First-principles data

compound & symmetry & case & method & average DOS within approximately ±0.2 eV of the Fermi level [states/eV per atom] & spin polarisation in the vicinity of the Fermi level [%] & largest local magnetic moment (spin contribution) [μ_B] \\
\hline
NiIn2O4 & No. 139 & in the NiY2O4 lattice & DFT (PBEsol) & 0.277 & -53.35 & 0.430 \\